| compound | space group | theory | result |
|---|---|---|---|
| C13H7Cl2F4Hg2NO2 | P21 | r2SCAN+rVV10 | mean Bader basin volume (F) 15.6 Å³ |
| Ca2AgZn2P3 | P63/mmc | r²SCAN | field gradient Vzz (Zn) -0.63 ×10²¹ V/m²; field gradient's asymmetry (Zn) 0.00; quadrupole coupling size (Zn) 1.85 MHz; highest NQR line (Zn) 0.556 MHz |